Calculated properties

Task: estimate the PET-MAD-S 1.6 (machine-learned potential) result for the neutral Cᵢ defect in SnAl₃IrY₃Ge (space group P3, trigonal) (27-atom cell, from the pure elements).
Answer: E_f 0.94 eV

Q: What does r2SCAN give for ScY₃La₁₂ (space group P4/mmm, tetragonal)?
A: The electronic DOS in a window of about ±0.4 eV centered on the Fermi energy is 1.429 states/eV per atom.

Q: What does PBEsol give for the (111) surface of Fe2Rh6B (space group Fm-3m) (4.5 Å film)?
A: The WF is 5.18 eV.

Task: estimate the PBEsol result for Y4PtIn3 (space group P4/mmm).
Answer: calculated E_gap 0.00 eV

Task: estimate the mBEEF result for the (110) surface of Sc2FePt (space group P4/mmm) (9.0 Å film) (remark: doubtful: it includes the strain energy of another functional's geometry).
Answer: surface energy γ 1.61 J m⁻²

Task: estimate the HSEsol result for Zn₂IrTa (space group I4̄m2, tetragonal).
Answer: calculated minimum direct band gap 1.221 eV

Q: What does OFR2 give for the P_Se defect (next to 1 Pb and 5 Sn) in Sn₃PbSe₄ (space group Cmmm, orthorhombic) (1 in 16) (remark: doubtful: it includes the strain energy of another functional's geometry)?
A: The substitution energy is 1.03 eV.

Q: What does OFR2 give for AgLaO (space group P4/nmm, tetragonal)?
A: The calculated HOMO-LUMO gap is 0.000 eV.